At the DFT-PBEsol level, Ca$_3$GeNi$_7$Si (R3m) shows a calculated electronic band gap of 0.0 eV. At the DFT-PBEsol level, CdNa$_2$S$_4$Sn (100) (I$\bar{4}$) (16.1 Å thick film) shows a calculated electronic band gap of 1.8 eV.